First-principles data

| crystal | system | functional | remark | result |
|---|---|---|---|---|
| clean W(110) surface | reaction [C6H5N]H* + Y(MeCp)3 → [C6H5N]Y(MeCp)2* + MeCpH (Y(MeCp)3 = tris(methylcyclopentadienyl)yttrium) at a full inhibitor layer of aniline (bound by aniline → C6H6N* + ½ H2; 2.7 per nm²), 1.48 nm² cell, gas at 10 Pa | transition-state theory on rev-vdW-DF2//r2SCAN+rVV10 | not checked against measurements; with estimated vibrations | common logarithm of the net per-site reaction rate in s⁻¹ at 150 °C, competition from other reactions ignored -12.4; common logarithm of the net per-site reaction rate in s⁻¹ at 250 °C, competition from other reactions ignored -10.6; common logarithm of the net per-site reaction rate in s⁻¹ at 350 °C, competition from other reactions ignored -9.3 |
| Mo(110), with half a layer of O in threefold hollows (2×1) | reaction [C4H9S]* + MoCl5 → Cl* + [C4H9S]MoCl4 at a full inhibitor layer of butanethiol (bound by BuSH → C4H9S* + ½ H2; 5.0 per nm²), 1.82 nm² cell, gas at 10 Pa | transition-state theory on r2SCAN+rVV10 | not checked against measurements; an unconfirmed saddle; each molecule is taken to wait as the bound ion; the adsorbed precursor is ionized, so this holds only at about one per cell; the separated products may be too high; with estimated vibrations | common logarithm of the net per-site reaction rate in s⁻¹ at 250 °C, competition from other reactions ignored -0.5; common logarithm of the net per-site reaction rate in s⁻¹ at 400 °C, competition from other reactions ignored 0.7; common logarithm of the net per-site reaction rate in s⁻¹ at 550 °C, competition from other reactions ignored 0.5 |
| aminated m-HfO₂(001) slab carrying bridge-bonded NH₂ (3.8 nm⁻²) and bridge-bonded OH (3.8 nm⁻²) | reaction C6H6N* + H* → aniline at a full inhibitor layer of aniline (bound by aniline + NH2* → C6H6N* + NH3; 3.8 per nm²), 1.06 nm² cell | transition-state theory on optB88-vdW//r2SCAN+rVV10 | r2SCAN+rVV10 missed its lab check on layers' densities and losses; the slab has a lower form | common logarithm of the net per-site reaction rate in s⁻¹ at 150 °C, competition from other reactions ignored -1.7; common logarithm of the net per-site reaction rate in s⁻¹ at 250 °C, competition from other reactions ignored 2.1; common logarithm of the net per-site reaction rate in s⁻¹ at 350 °C, competition from other reactions ignored 4.6; common logarithm of the net per-site reaction rate in s⁻¹ at 450 °C, competition from other reactions ignored 6.4 |
| amorphous SiO2 with 4.1 OH per nm² | reaction Ru(tmm)(CO)3 → Ru(tmm)(CO)2* + CO (Ru(tmm)(CO)3 = tricarbonyl(trimethylenemethane)ruthenium) at a full inhibitor layer of (dimethylamino)dimethyl(octyl)silane (bound by SiMe2(nOct)(NMe2) + H* → SiC10H23* + C2H7N; 2.8 per nm²), less one molecule per cell,, 1.45 nm² cell, gas at 10 Pa | transition-state theory on HSE06-D3(BJ)//r2SCAN+rVV10 | not checked against measurements; an unconfirmed saddle; one patch of a glass that a learned potential made; the reference layer relaxed to a lower form; the separated products may be too high; the slab has a lower form; with estimated vibrations | common logarithm of the net per-site reaction rate in s⁻¹ at 150 °C, competition from other reactions ignored -17.0; common logarithm of the net per-site reaction rate in s⁻¹ at 250 °C, competition from other reactions ignored -14.1; common logarithm of the net per-site reaction rate in s⁻¹ at 350 °C, competition from other reactions ignored -12.1 |
| clean Cu(111) surface | reaction [C6H6N]* + Ru(EtCp)(NC4H4) → EtCp* + [C6H6N]Ru(NC4H4) (Ru(EtCp)(NC4H4) = (ethylcyclopentadienyl)(pyrrolyl)ruthenium) at a full inhibitor layer of aniline (bound by aniline → C6H6N* + ½ H2; 5.4 per nm²), 1.48 nm² cell, gas at 10 Pa | transition-state theory on optB88-vdW//r2SCAN+rVV10 | not checked against measurements; a higher saddle may lie on the way; a surface atom is drawn up, over an unknown barrier; no saddle was found; the products lie above the transition state; with estimated vibrations | common logarithm of the net per-site reaction rate in s⁻¹ at 150 °C, competition from other reactions ignored -43.5; common logarithm of the net per-site reaction rate in s⁻¹ at 250 °C, competition from other reactions ignored -34.6; common logarithm of the net per-site reaction rate in s⁻¹ at 350 °C, competition from other reactions ignored -28.5 |
| clean Ru(0001) surface | reaction [C3H4F3S]* + Ru(tmm)(CO)3 → [C3H4F3S]Ru(tmm)(CO)2* + CO (Ru(tmm)(CO)3 = tricarbonyl(trimethylenemethane)ruthenium) at a full inhibitor layer of CF3C2H4SH (bound by CF3C2H4SH → C3H4SF3* + ½ H2; 5.7 per nm²), 1.57 nm² cell, gas at 10 Pa | transition-state theory on rev-vdW-DF2//r2SCAN+rVV10 | not checked against measurements; from a constrained structure, not a true saddle; its electronic state is in doubt; the final products' energy is unknown; with estimated vibrations | common logarithm of the net per-site reaction rate in s⁻¹ at 150 °C, competition from other reactions ignored -118.5; common logarithm of the net per-site reaction rate in s⁻¹ at 250 °C, competition from other reactions ignored -96.1; common logarithm of the net per-site reaction rate in s⁻¹ at 350 °C, competition from other reactions ignored -80.8 |
| pristine TiN(100) | reaction [C6H4N3]* + Mo(CO)6 → [C6H4N3]Mo(CO)5* + CO at a full inhibitor layer of benzotriazole (bound by benzotriazole → C6H4N3* + ½ H2; 5.0 per nm²), 1.78 nm² cell, gas at 10 Pa | transition-state theory on optB88-vdW//r2SCAN+rVV10 | not checked against measurements; from a constrained structure, not a true saddle; the final products' energy is unknown; with estimated vibrations | common logarithm of the net per-site reaction rate in s⁻¹ at 150 °C, competition from other reactions ignored -75.3; common logarithm of the net per-site reaction rate in s⁻¹ at 250 °C, competition from other reactions ignored -61.3; common logarithm of the net per-site reaction rate in s⁻¹ at 350 °C, competition from other reactions ignored -51.7 |
| non-crystalline Al₂O₃ with an areal fluorine density of 7.2 atoms nm⁻² | reaction F* + HfCl4 → Cl* + HfFCl3 at a full inhibitor layer of aniline (bound by aniline → aniline*; 0.9 per nm²), 1.11 nm² cell, gas at 10 Pa | transition-state theory on r2SCAN+rVV10 | not checked against measurements; in the adsorbed product the ligand only bridges to the surface; one patch of a glass that a learned potential made; the slab has a lower form; with estimated vibrations | common logarithm of the net per-site reaction rate in s⁻¹ at 150 °C, competition from other reactions ignored 2.2; common logarithm of the net per-site reaction rate in s⁻¹ at 250 °C, competition from other reactions ignored 4.0; common logarithm of the net per-site reaction rate in s⁻¹ at 350 °C, competition from other reactions ignored 4.0 |
| amorphous MoO₃ slab with a surface OH density of 4.1 per nm², modeling the native oxide on molybdenum | reaction Ru(tmm)(CO)3 → Ru(tmm)(CO)2* + CO (Ru(tmm)(CO)3 = tricarbonyl(trimethylenemethane)ruthenium) at a full inhibitor layer of butylphosphonic acid (bound by BuPO3H2 + OH* → PC4H10O3* + H2O; 3.4 per nm²), less one molecule per cell,, 1.46 nm² cell, gas at 10 Pa | transition-state theory on r2SCAN+rVV10 | not checked against measurements; a structure isn't fully relaxed; from a constrained structure, not a true saddle; one patch of a glass that a learned potential made; the reference layer relaxed to a lower form; with estimated vibrations | common logarithm of the net per-site reaction rate in s⁻¹ at 150 °C, competition from other reactions ignored -20.8; common logarithm of the net per-site reaction rate in s⁻¹ at 250 °C, competition from other reactions ignored -16.8; common logarithm of the net per-site reaction rate in s⁻¹ at 350 °C, competition from other reactions ignored -14.0 |